{"formula": "wurtzite aluminum nitride", "sg": "P6₃mc", "case": "zinc-germanium pair (Zn_Al–Ge_Al), charge -1, spin 1/2, about C1 symmetry, nucleus: Al with 4 N at 1.89 to 1.90 Å, 5.22 Å from the atom with the most spin", "xc": "HSE06", "remark": "this charge is never the stable one; the isotropic part lacks core polarization", "smallest-magnitude principal value of the ²⁷Al hyperfine tensor [MHz]": 13.2, "intermediate-magnitude principal component of A(²⁷Al) [MHz]": 13.3, "largest-magnitude principal value of the ²⁷Al hyperfine tensor [MHz]": 14.6}